With DFT (PBE), we obtain for N substituting for O (2-fold site) in Li2PbMgP2O8 in P-3 (4.17% N) a total magnetic moment per cell of 1 μ_B and a largest local magnetic moment (spin contribution) of 0.484 μ_B. With DFT (PBEsol), we obtain for thallium arsenic selenide (11-20) in R3m, #160 (t_film = 4.9 Å) an electron affinity (EA) of 2.90 eV. Calculations on ordered TiSe0.5S0.5 in P-6m2, #187 with r2SCAN meta-GGA yield an atomic volume of 16.0 Å3/atom. With r2SCAN meta-GGA, we obtain for N substituting for O in scheelite SrWO4 in I41/a (12.5% N) a total magnetic moment per cell of 1 μ_B and a largest local magnetic moment (spin contribution) of 0.534 μ_B. Calculations on TaW in P2/m with r2SCAN+SOC yield a DOS near E_F (about ±0.2 eV) of 0.751 states/eV per atom. With r2SCAN meta-GGA, we obtain for the (11-20) surface of In3GaAlP5 in R3m (8.1 Å film) an electron affinity (EA) of 3.92 eV. Calculations on CoPd2Ni (110) in Pmmm, #47 (t_film = 4.3 Å) with EAM (force field) yield a surface energy σ of 1.62 J m-2. Calculations on a neutral N interstitial in L12 Ag3Au in Pm-3m (32-atom cell, Au-rich) with PET-OMAD-S (machine-learned potential) yield a defect formation enthalpy ΔH_f of 3.52 eV. With PBE+D3(BJ), we obtain for a 2D form of ordered InSe0.5S0.5 in P-3m1, #164 (2L) an E_vac − E_VBM of 5.79 eV. With DFT (PBEsol), we obtain for ordered GeS0.5Te0.5 (010) in Cm, #8 (t_film = 8.1 Å) an E_vac − E_VBM of 4.99 eV. With optB88-vdW, we obtain for a neutral Mo vacancy (site 1 of 4) in Mo2SeTe3 in P3m1 (36-atom cell) (remark: doubtful) a total magnetic moment per cell of 0.410 μ_B and a largest local magnetic moment (spin contribution) of 0.034 μ_B. With r2SCAN meta-GGA, we obtain for N_C in hafnium carbide in I4/mmm, #139 (biaxial ε_∥ = +1% on (001), 25% N) a DOS near E_F (about ±0.4 eV) of 0.157 states/eV per atom. Calculations on Zn substituting for B in w-BN in P63mc (1 in 18) with DFT-LDA (remark: doubtful) yield a total magnetic moment per cell of 0.376 μ_B and a largest local magnetic moment (spin contribution) of 0.076 μ_B. Calculations on the (0001) surface of SnGe in R-3m (14.4 Å film, hydrogen-capped) with DFT (PBEsol) yield a work function of 4.55 eV. Calculations on a 2D form of chromium tribromide with PW91 yield a total magnetic moment per atom of 0.75 Bohr magnetons per atom. With DFT (PBEsol), we obtain for C11b molybdenum disilicide (001) (t_film = 11.7 Å) a surface energy σ of 2.62 J m-2.